Simulation summary

formula & symmetry & case & functional & remark & result \\
\hline
Hf5Rh4Cu & P4/mmm & (110) surface, 9.2 Å film & DFT-HSE06 & - & WF 3.96 eV \\
IrLi$_2$Cl$_6$ & R-3, No. 148 & - & rVV10 & - & bulk modulus 23 GPa \\
TaAgSrS$_4$ & P2$_1$/m, No. 11 & (001) surface, 7.7 Å thick film & WC & - & theoretical E$_g$ 2.10 eV \\
Zn$_3$Pd$_2$Sc & P6/mmm, No. 191 & - & DFT-HSE06 & - & ΔE$_f$ -0.66 eV atom⁻¹ \\
AlAg$_3$ & C2/c, No. 15 & (001) surface, 4.7 Å thick film & DFT (LDA) & doubtful: it includes the strain energy of another functional's geometry & surface formation energy 1.14 J/m² \\
ilmenite SnCdO$_3$ & - & $\mathrm{Rh_{Cd}}$, 1/8 substitution & DFT-HSE06 & - & theoretical E$_{LUMO}$ − E$_{HOMO}$ 0.000 eV \\
IrRuO$_4$ & I4$_1$md, No. 109 & neutral $\mathrm{V_{Ru}}$, pure-element reservoirs, 24-atom supercell & DFT-PBEsol & - & defect formation energy 3.73 eV \\
PtPd$_3$Nb$_4$Ge$_4$ & Pm, No. 6 & - & DFT-r2SCAN & - & Pt–neighbour distance averaged over the 4 closest atoms 2.505 Å; Pd–neighbour distance averaged over the 4 closest atoms 2.487 Å \\
ordered HfAs$_{0.5}$P$_{0.5}$ & P6$_3$/mmc, No. 194 & - & DFT-PBEsol & - & bulk modulus 147 GPa \\
MnSrBa$_2$S$_4$O$_2$ & I4/mmm, No. 139 & - & SevenNet-l3i5 (machine-learned potential) & - & average volume per atom 22.7 Å³/atom \\
Fe$_3$MnSi$_4$ & R3, No. 146 & $\mathrm{Ge_{Si}}$ (next to 6 Fe, 1 Mn and 6 Si), 1/16 substitution & AM05 & - & DOS within ~0.4 eV of E$_F$ 0.915 states/eV per atom; spin polarization P close to the Fermi level -5.57 %; total spin moment m$_s$ of the cell 3.427 Bohr magnetons; highest spin magnetic moment among all atomic sites 0.479 Bohr magnetons \\
CaAg6Ga4 & P-6m2 & Cd substituting for Ga (9-fold site), 1 in 12 & DFT-HSE06 & - & DOS within ~0.4 eV of E$_F$ 0.316 states/eV per atom \\